First-principles data

| compound | case | functional | remark | result |
|---|---|---|---|---|
| clean p(2×2)-reconstructed Si(100) surface with asymmetric (buckled) dimers after uptake of 13.5 H atoms/nm² | removal of one surface atom as SiH4(g), surface area of 1.18 nm² per cell | HSE06//r2SCAN+rVV10 | not checked against measurements; a rebuilt layer, which a real surface needn't reach; an upper bound | removal energy (at the easiest site found, with any ligands taken from the surface) -0.05 eV |
| ligand-exchange intermediate for Al(CH3)2Cl(g) + Zn(C2H5)2(g) → Al(C2H5)(CH3)2(g) + Zn(C2H5)Cl(g) | singlet state, after bond formation but before bond cleavage | PBE0-D3(BJ)//ωB97X-D3(BJ) | not checked against measurements | enthalpy at 298 K relative to the separated reactants -69.6 kJ/mol |